First-principles data

Formula	System	Method	Remark	Fermi-level-independent charge state in the band gap of amorphous InGaZn4O7 [e]
W replacing Zn, plus added H, near the interface of an amorphous HfO2 layer on amorphous InGaZn4O7	within non-crystalline HfO2, 0.3 Å from interface no. 1	HSE06	one site in one model; shallow levels aren't counted; the passivant doesn't stay bonded at the defect; includes a wider rearrangement of the stack	5
a regular Zn atom (as a self-trapping site) near the interface of amorphous Al2O3 on amorphous InGaZn4O7	0.4 Å into the amorphous InGaZn4O7 from interface 2, at a site bonded to 4 O	r2SCAN	one site in one model; shallow levels aren't counted	0.00